First-principles data

Formula, Space group, System, Method, Remark, Result
SiC, P6₃mc, "Cu_Si at the Si core of the basal-plane 90° Shockley partial dislocation, 4H polytype, Burgers vector 1/3⟨1-100⟩, line along ⟨11-20⟩, glide plane (0001), core structure: glide set, with the single-period reconstruction, one defect per 12.3 Å of line", HSE06 on r2SCAN geometries, not checked against measurements, bulk defect level (-1/-2) above Ev 1.87 eV; bulk defect level (-2/-3) above Ev 2.77 eV
Si, Fd3̄m, "Nb_Si at the perfect screw dislocation, Burgers vector 1/2⟨110⟩, line along ⟨110⟩, core structure: glide set, reconstructed with a double period, one defect per 15.4 Å of line", r²SCAN, not checked against measurements, bulk defect level (+1/0) above Ev 0.21 eV; bulk defect level (0/-1) above Ev 0.39 eV
GaAs, F4̄3m, "Sn_Ga substitutional defect at a 90° Shockley partial with As core, Burgers vector 1/6⟨112⟩, line along ⟨110⟩, glide plane (111), core structure: glide set, with the double-period reconstruction, one defect per 16.0 Å of line", HSE06 on r2SCAN geometries, "not checked against measurements; includes the potential of a charged line, which depends on the cell", core-site defect level (+1/-1) above bulk Ev 0.66 eV; core-site defect level (-1/-2) above bulk Ev 0.68 eV; core-site defect level (-2/-3) above bulk Ev 0.92 eV
AlSb, F4̄3m, "Au_Al substitutional defect at a 90° Shockley partial with Sb core, Burgers vector 1/6⟨112⟩, line along ⟨110⟩, glide plane (111), core structure: glide set, with the double-period reconstruction, one defect per 17.5 Å of line", r²SCAN, "not checked against measurements; includes the potential of a charged line, which depends on the cell", core-site defect level (-1/-2) above bulk Ev 0.54 eV
CdTe, F4̄3m, "interstitial Na at the core of the 30° Shockley partial dislocation with Cd core atoms, Burgers vector 1/6⟨112⟩, line along ⟨110⟩, glide plane (111), core structure: glide set, unreconstructed, one defect per 18.5 Å of line", HSE06 on r2SCAN geometries, "not checked against measurements; includes the potential of a charged line, which depends on the cell", core-site defect level (+1/-1) above bulk Ev 1.17 eV
AlN, P6₃mc, "N-site As at an a+c mixed threading dislocation (TMD), Burgers vector 1/3⟨11-23⟩, line along [0001], glide plane (1-100), lowest core structure found, one defect per 10.0 Å of line", r²SCAN, not checked against measurements, core-site defect level (+2/+1) above bulk Ev 1.94 eV; core-site defect level (+1/0) above bulk Ev 2.10 eV; core-site defect level (0/-1) above bulk Ev 2.55 eV; core-site defect level (-1/-2) above bulk Ev 2.89 eV; bulk defect level (+2/+1) above Ev 0.06 eV; bulk defect level (+1/0) above Ev 0.73 eV